{"formula": "a-InGaZnO4 (cooling rate 270 K/ps)", "case": "Zn atom (bonded to 4 O; 2.67 Å from the defect) at interstitial H (charge +1; as a hydroxyl; nearest metals In at 2.5 Å, Zn at 2.5 Å, Zn at 2.7 Å, Zn at 2.7 Å and In at 2.7 Å)", "xc": "r2SCAN", "remark": "not checked against measurements; a learned potential made the glass; without the cell's charged background, about 0.2 eV higher per unit of positive charge; with the core hole its sign may differ", "Zn 1s binding energy shift in the initial-state approximation, relative to the Zn mean in the pristine film [eV]": 0.09, "Zn 1s BE shift (initial state only, same atom, defective minus pristine) [eV]": 0.03}
{"formula": "amorphous In-Ga-Zn-O (In:Ga:Zn = 1:3:6)", "case": "Ga atom (bonded to 5 O; 3.16 Å from the defect) at interstitial H (charge -1; as a hydroxyl; nearest metals Ga at 2.4 Å, Zn at 2.5 Å, Zn at 2.6 Å, Zn at 2.7 Å and Ga at 2.9 Å)", "xc": "r2SCAN", "remark": "not checked against measurements; a learned potential made the glass; metals trap two of the electrons, and in HSE06 such forms are almost never as stable as charge +1; includes a lasting rearrangement of the glass; without the cell's charged background, about 0.2 eV higher per unit of positive charge; with the core hole its sign may differ", "Ga 1s binding energy shift in the initial-state approximation, relative to the Ga mean in the pristine film [eV]": 0.37, "Ga 1s BE shift (initial state only, same atom, defective minus pristine) [eV]": -0.14}
{"formula": "gas-phase reaction HfCp(NMe2)3 + H2O → Hf(NMe2)3(OH) + CpH", "xc": "transition-state theory on CCSD(T)//PBE0-D3(BJ)", "remark": "not checked against measurements; the barrier from the reactants' complex may be much higher", "log10(k′/s⁻¹), with k′ the pseudo-first-order rate constant at 100 Pa co-reactant and 200 °C": -6.1, "log10(k′/s⁻¹), with k′ the pseudo-first-order rate constant at 100 Pa co-reactant and 300 °C": -4.7, "log10(k′/s⁻¹), with k′ the pseudo-first-order rate constant at 100 Pa co-reactant and 400 °C": -3.6}
{"formula": "added Li atom in a-Al3O3N", "case": "net charge +1, mean of the cells", "xc": "r2SCAN", "remark": "a learned potential made the glass", "Li Bader charge, initial configuration of migration [e]": 0.90, "total magnetic moment in the initial state of migration [μ_B]": 0, "nearest-neighbor distance of Li in the initial state of migration [Å]": 1.90, "lattice strain energy of the amorphous network before the migration jump [eV]": 0.70}
{"formula": "dissociative (e,2e) ionization of gas-phase FeI(CO)2 to CO⁺ and neutral FeI(CO)", "xc": "r2SCAN-D4//ωB97X-D3(BJ)", "remark": "not checked against measurements", "thermodynamic energy threshold E_thr at 0 K [eV]": 14.91}
{"formula": "beta-silicon nitride", "case": "Ta_i center, charge +2, spin 3/2, about S6 symmetry, nucleus: N with 3 Si at 1.70 to 1.74 Å, 4.47 Å from the atom with the most spin, mean of 6 alike", "xc": "HSE06", "Np↑ − Np↓ in the atom's PAW sphere [electrons]": 0.002}
{"formula": "amorphous SiO2 containing one OH for every six silicon atoms (simulated as Si36O75H6)", "case": "reaction Si-O + NH3 → Si-NH2 + H-O of one molecule with one Si-O bond, single 1.63 Å bond picked for low TS energy, attacked Si 4-fold coordinated by O, leaving O 2-fold coordinated by Si, bond angle at that O 138°", "xc": "PBE0-D3(BJ) on r2SCAN+rVV10 geometries", "remark": "not checked against measurements; the glass is a bond-switching model", "pre-reactive complex energy relative to the separated reactants (free molecule and empty glass) [eV]": -0.54}
{"formula": "gaseous GeClBr2", "case": "name: dibromochlorogermyl radical", "xc": "B2GP-PLYP-D3(BJ)//ωB97X-D3(BJ)", "remark": "not checked against measurements", "vertical IE [eV]": 9.17, "adiabatic ionization energy (AIE) [eV]": 8.18, "E(neutral) − E(anion) with both at the neutral equilibrium geometry [eV]": 2.93, "EA (adiabatic) [eV]": 3.80, "E(neutral) − E(anion) at the anion's equilibrium geometry [eV]": 4.35}
{"formula": "C2H4 adsorbed on Ir(111) with a precoverage of 3.9 CH3C nm⁻²", "case": "in-plane cell area 1.03 nm²", "xc": "rev-vdW-DF2", "sum of net atomic Bader charges over the adsorbate [e]": -0.18, "ΔΦ (after minus before adsorption) [eV]": -0.13, "highest harmonic vibrational frequency of the adsorbate [1/cm]": 3024}
{"formula": "amorphous In-Ga-Zn-O (In:Ga:Zn = 4:1:1)", "case": "O atom (bonded to 3 In and 1 Ga; to 2 In and 1 Ga without the defect; 3.67 Å from the defect) at an O vacancy (charge +2; the missing O was bonded to 2 In and 1 Ga; nearest metals In at 2.1 Å, In at 2.2 Å, Ga at 2.2 Å, In at 3.2 Å and In at 3.9 Å)", "xc": "HSE06 on r2SCAN geometries", "remark": "such values missed their lab check; a learned potential made the glass", "¹⁷O quadrupole coupling C_Q (eQV_zz/h) [MHz]": -2.81}
{"formula": "CH3C on Mo(321)", "case": "in-plane cell area 1.11 nm²", "xc": "RPBE//rev-vdW-DF2", "remark": "at best metastable in rev-vdW-DF2", "mean formation energy per adsorbate at 12.6 per nm², against CH4(g) and H2(g) [eV]": 2.90}
{"formula": "bare RuAl(110)", "case": "O atom (bonded to C, and to Ru of the surface; one of 2 alike) of intact adsorbed CO2, coverage 1.00 per nm²", "xc": "RPBE ΔSCF on r2SCAN+rVV10 geometries", "remark": "its lab check passed, but had no case like this", "binding energy of the O 1s photoemission line (zero at the Fermi level, calibrated using one measured line) [eV]": 530.75}
{"formula": "chlorine-passivated Ge(111) surface with one Cl per outermost Ge atom", "case": "surface Ge atom (bonded to Cl and 3 Ge; 2.2 Å below the surface's top heavy atom; one of 9 alike)", "xc": "r2SCAN ΔSCF on r2SCAN+rVV10 geometries", "remark": "a 3p hole stands in for the 3d one", "Ge 3d5/2 binding energy (referenced to the vacuum level, calibrated to one measured line) [eV]": 35.90, "Ge 3d5/2 binding energy shift relative to the substrate peak [eV]": 0.46, "ΔBE_initial(Ge 3d5/2) vs. substrate peak [eV]": 0.26, "final-state relaxation term in BE(Ge 3d5/2) − BE(substrate Ge 3d5/2) [eV]": 0.20}
{"formula": "wurtzite AlN with 8.33% Zn and 8.33% Zr on the cation sublattice", "case": "(0001) thin film under 0% biaxial strain, one quasirandom Al40Zn4Zr4N48 supercell", "xc": "r2SCAN+rVV10", "remark": "this method missed its lab check", "k_t² [%]": 8.5}
{"formula": "single strontium adatom on suspended monolayer GaS without defects", "xc": "r2SCAN+rVV10", "remark": "not checked against measurements; a trap on the path costs more to leave", "trans-sheet penetration energy barrier measured from the as-landed position [eV]": 3.16}
{"formula": "W2OsB2", "sg": "Pnnm", "case": "r2SCAN structure, axes c < a < b", "xc": "LAK", "ballistic conductance per unit area across the (001) plane [×10¹⁵ S/m²]": 0.640, "ballistic conductance per unit area across the (100) plane [×10¹⁵ S/m²]": 0.441, "ballistic conductance per unit area across the (010) plane [×10¹⁵ S/m²]": 0.514, "ballistic conductance per unit area across the (110) plane [×10¹⁵ S/m²]": 0.473, "ballistic conductance per unit area across the (101) plane [×10¹⁵ S/m²]": 0.606, "ballistic conductance per unit area across the (011) plane [×10¹⁵ S/m²]": 0.630}